Simulation summary

Compound & Functional & E − E_hcp [meV atom⁻¹] \\
\hline
face-centered cubic zinc & RPA@r²SCAN & 12.28 \\